DFT results

formula	space group	system	theory	remark	result
AlB3P3As	Cm, monoclinic	-	vdW-DF-C09	doubtful: it includes the strain energy of another functional's geometry	formation energy -0.15 eV/atom
As2SSe2	R-3m	+2.4% uniaxial strain along [11-20], other dimensions held	vdW-DF-C09	-	electron effective mass m* 0.14 m0
VMnIrCo	Pmmm, orthorhombic	-	PBEsol+DMFT	-	highest long-lived on-site d-electron moment in the paramagnetic (PM) phase 1.344 μ_B; largest instantaneous d-shell moment m_inst 2.386 μ_B; quasiparticle mass enhancement 1/Z 2.211
In2Zr2Se3S3	Pm, monoclinic	biaxial ε∥ = +1%, (001) plane	DFT (PBEsol)	-	density of states within about 0.2 eV of the Fermi energy 0.575 states/eV per atom; energy difference ΔE with respect to the unstrained lattice 0.910 meV/atom; mean in-plane normal stress in the tension-positive convention 0.536 GPa